Computed values

Calculations on SbTaAs2Br2 in #156 (4 GPa) with PBE+D3(BJ) yield a V/N of 22.2 Å³ per atom.